Formula & Space group & Case & Functional & Work function [eV] \\
\hline
Pt3B & Imm2 & (001) surface, ending in B over 3 Pt & r²SCAN & 5.50 \\
Al8 Fe4 Hf1 (101) & I4/mmm & top layer Al, then Fe2Al2 & r²SCAN & 4.26 \\
Ag1 Pd1 Sc4 Zn2 (10-11) & R-3m & top layer Sc, then Zn, Sc and Pd & r²SCAN & 3.35 \\
CrMn2GeC & I4/mcm & (101) surface, ending in half a plane of C over Mn & r²SCAN & 4.54 \\
Al1 Rh1 Y4 (110) & F-43m & top layer Al, then Y6Rh2Al2 & r²SCAN & 3.29 \\
Ag1 Mg1 Y1 (0001) & P-62m & top layer Mg3Ag2, then Y3Ag & r²SCAN & 3.64 \\
Co4 Fe3 Ge1 (001) & P4/mmm & top layer 2 Co, then 2 Fe & r²SCAN & 4.05 \\
Co1 Cu1 La2 Mg4 (001) & Amm2 & top layer half a plane of La, then 2 Mg & r²SCAN & 2.79 \\
Ir1 Li2 Si3 (10-11) & P63/mmc & top layer Li, then Si (out of LiSi) and Ir & r²SCAN & 3.86 \\
In1 La1 Pd1 (11-21) & P-62m & top layer half a plane of PdIn, then 2 Pd & r²SCAN & 3.55 \\
As4 Eu3 Pd4 (010) & Pmmm & top layer EuPd3As2, then Eu2PdAs2 & r²SCAN & 3.99 \\
Ge3 Mn5 (0001) & P63/mcm & top layer half a plane of Mn, then Mn3Ge3 & r²SCAN & 3.99 \\
Ca2 Nb1 O6 Ti1 (010) & P21/m & top layer Ca2O2, then 2 O & r²SCAN & 1.05 \\
Ge1 S5 Sc7 (100) & Cmcm & top layer Ge1 S5 Sc7, then Ge1 S5 Sc7 & r²SCAN & 3.18 \\
TmNi4In & F-43m & (110) surface, ending in TmNi2In over 2 Ni & r²SCAN & 3.77 \\
Ag1 Lu1 Sn1 (11-21) & P-62m & top layer AgSn, then Lu & r²SCAN & 3.99 \\
Ga3 Ni5 (010) & Cmmm & top layer Ga, then 2 Ni & r²SCAN & 4.65 \\
Bi2 In1 Mg9 (100) & P4/mmm & top layer 6 Mg, then Mg3InBi2 & r²SCAN & 3.84 \\
mu-phase Ta7Fe6 (0001) & - & top layer 3 Fe, then Ta & r²SCAN & 4.84 \\
La1 Mg4 Pd1 (001) & Pmma & top layer La, then 2 Mg & r²SCAN & 2.78 \\
Bi5 K6 Zn1 (010) & Pmmn & top layer K, then Bi & r²SCAN+rVV10 & 2.02 \\
S4 Sb1 Sc5 (011) & Immm & top layer half a plane of Sc, then S, Sc, S and Sc & r²SCAN & 2.28 \\
TaRu3 & Pm-3m & (111) surface, ending in TaRu3 over TaRu3 & r²SCAN & 4.72 \\
Au2 Gd2 Sn1 (201) & P4/mbm & top layer Au, then Gd & r²SCAN & 3.48 \\